Within HSE06, CaBiTiO5 (P21/c) is found to have a calculated SOC-corrected band gap of 0.00 eV. SrRhAl5 (P4/mmm) was studied in r²SCAN, where its Sr 4d projected DOS at the Fermi level (states/eV per Sr atom) equals 0.38, its Rh 4d projected DOS at the Fermi level (states/eV per Rh atom) equals 0.24 and its Al 3p projected DOS at the Fermi level (states/eV per Al atom) equals 0.23. Within r²SCAN+U shifted to the HSE06 gap, BaNi(SeO3)2 (C2/c) is found to have an optical absorption edge at 1 μm⁻¹ (direct transitions only) of 3.75 eV, a calculated excess of the optical onset over the energy gap of 0.25 eV, an optical absorption edge at 10 μm⁻¹ (direct transitions only) of 4.06 eV, a direct optical absorption coefficient α at λ = 589 nm of 0.00 per μm and an ideal solar cell efficiency for a 0.5 μm thick absorber with direct absorption only of 0.4 %. cubic quadruple perovskite SrMn7O12 was studied in r²SCAN+U, where its mean atoms-in-molecules (AIM) charge on Sr equals 1.61 e, its mean atoms-in-molecules (AIM) charge on Mn equals 1.84 e and its mean atoms-in-molecules (AIM) charge on O equals -1.21 e.